Calculated properties

CaIr3Si7 in R-3c, r2SCAN structure by r²SCAN with spin–orbit coupling + Boltzmann transport with a constant relaxation time (remark: the same calculation in r2SCAN missed its lab check on Hall coefficients for a constant mean free path) -> ordinary weak-field Hall coefficient at 295 K (negative if electron-like) (field along a) 5.28 ×10⁻¹⁰ m³/C, ordinary weak-field Hall coefficient at 295 K (negative if electron-like) (field along c) 7.59 ×10⁻¹⁰ m³/C, ordinary weak-field Hall coefficient at 295 K (negative if electron-like) (averaged over directions) 6.05 ×10⁻¹⁰ m³/C